Computed values

compound, space group, case, functional, remark, result
H4CdCN2OCl2, "P-1, triclinic", "Se_O defect, 1 in 4", HSE06+D3(BJ), -, theoretical maximum gap around the Fermi energy 3.929 eV; theoretical energy of the lowest unoccupied state relative to the highest occupied state 3.929 eV
ZrCuSn, P31m, "neutral Sn-on-Zr antisite, 27-atom cell", r2SCAN+SOC, -, DOS near E_F (about ±0.4 eV) 0.422 states/eV per atom
Rb2MgCl2Br2, I4/mmm, "(100) surface, 5.0 Å film", HSE06 hybrid DFT, -, valence band maximum below the vacuum level 6.82 eV
Pb2HgS2I2, "C2/m, monoclinic", "(010) surface plane, 11.1 Å film", HSE06 hybrid DFT, -, valence band maximum below the vacuum level 6.31 eV
TiMo, "Pmmn, orthorhombic", "(100) surface plane, 11.1 Å film", DFT (PBEsol), -, WF 4.50 eV
Ti10CuSb5, "C2, monoclinic", "V_Ti^× defect (6-fold site), 32-atom cell, from the pure elements", optPBE-vdW, doubtful: it includes the strain energy of another functional's geometry, defect formation energy 1.31 eV
MgY2S3, I4/mmm, "(110) surface, 10.7 Å film", vdW-DF3-opt2, -, WF 2.75 eV
Hf6Zr2Mn, "P-62m, hexagonal", -, DFT-LDA, -, DOS near E_F (about ±0.4 eV) 1.175 states/eV per atom